1. diamond cubic silicon, substitutional rhodium dopant (Rh_Si), charge 0, spin 1/2, about C3v symmetry, nucleus: Si with 1 Rh at 2.34 Å and 3 Si at 2.34 Å, with the most spin: DD-PBE0 on HSE06 geometries (remark: sensitive to the k-mesh) atomic spin population (Voronoi partitioning) 0.216 electrons
2. 4H-SiC (P63mc), As on Si's site next to interstitial N, 4H polytype, charge +1, spin 1/2, on the quasi-cubic site of Si, about C1 symmetry, nucleus: C with 1 N at 1.35 Å, 1 Si at 1.80 Å and 1 As at 1.84 Å, with the most spin: r2SCAN on HSE06 geometries atomic spin population (Voronoi partitioning) 0.671 electrons